Simulation summary

- Ti3Co3GeSi2 (space group P-6): r2SCAN meta-GGA lattice parameter along the a axis 6.037 angstrom, lattice parameter c 3.695 angstrom, mass density 6.396 g/cm3, mean nearest-neighbour distance 2.404 angstrom
- NiCu2Co2 (space group P-1), ordered, space group P-1, 61% unlike pairs: HSE06 hybrid DFT mean density of states in a window of roughly ±0.4 eV centred on EF 0.263 states/eV per atom, spin polarization near the Fermi level -24.41 %, highest spin moment of any atom 2.218 Bohr magnetons
- Mg2CdS2Te (space group Cmc21): PET-OMat-S (machine-learned potential) min. optical phonon freq. at Γ (imag. as negative) 41.79 cm⁻¹
- Al2Ag2Sr (space group P4/nmm): DFT (PBEsol) mean atomic volume 21.4 Å^3/atom